r2SCAN+rVV10 gives monoclinic Ga<sub>3</sub>AuSc<sub>4</sub> (space group Pm) a rigidity modulus of 50 GPa and an E of 126 GPa.
r2SCAN+rVV10 gives a rhombohedral TaSe<sub>7</sub>F<sub>48</sub>(01-15) slab (space group R-3) a γ<sub>surf</sub> of 0.1 J/m^2.
the study of a defect (r2SCAN+rVV10, against HSE06's band edges) gives a F<sub>i</sub> center in cubic Ga<sub>4</sub>SbAs<sub>3</sub> (space group P-43m) a defect formation energy for a midgap Fermi level, minimized over the allowed atomic chemical potentials of 1.12 eV and an interstitial formation energy at mid-gap (elemental reference) of -2.67 eV.
As measured, CaO (Fm-3m) has a band gap of 6.9 eV (rocksalt). DD-r2SCANH predicts that rock salt CaO (space group Fm-3m) has a calculated E<sub>gap</sub> of 6.7 eV.